Ir₃Si₂ [P3̄m1], Ir-site Mn (Mn_Ir) (11-fold site), 1 out of 18 | HSE06 | density of states within about 0.4 eV of the Fermi energy 0.151 states/eV per atom | degree of spin polarisation around E_F 1.35 % | total spin magnetic moment of the cell 3.125 μB | largest local spin magnetic moment μ_spin 3.707 μB
TiIrO₄ [Pmn2₁] | r2SCAN | atomic volume 10.6 Å3/atom
Hf₂WSi₂ [P4/mbm], (100) surface plane, film thickness 16.5 Å | MS-PBEl | density of states within about 0.2 eV of the Fermi energy 0.571 states/eV per atom
ordered HfTaS₀.₅Se₃.₅ [P3m1], neutral vacancy on the Hf sublattice (V_Hf) (site 1 of 2), 36-site supercell | rev-vdW-DF2 | density of states within about 0.4 eV of the Fermi energy 0.461 states/eV per atom